DFT results

HSE06 gives an oxygen divacancy (V_O–V_O) in wurtzite ZnO (P6_3mc) (charge +1, spin 1/2, about C1 symmetry, nucleus: O with 4 Zn at 1.93 to 2.00 Å, 3.8 Å from the atom with the most spin) (remark: this charge is never the stable one) a principal ¹⁷O hyperfine value (smallest in size) of -14.5 MHz, a principal ¹⁷O hyperfine value (middle in size) of -14.6 MHz, a principal ¹⁷O hyperfine value (largest in size) of -25.1 MHz and a core-polarization part of the isotropic ¹⁷O hyperfine coupling of 2.58 MHz.